DFT results

Crystal & Space group & Case & Theory & Calculated widest band gap in the vicinity of the Fermi level [eV] & Calculated E_gap (HOMO-LUMO) [eV] \\
\hline
NaCd₂GaO₄ & No. 121 & neutral V_O center, calculated in a cell of 40 atoms & DFT-HSE06 & 2.248 & 2.248 \\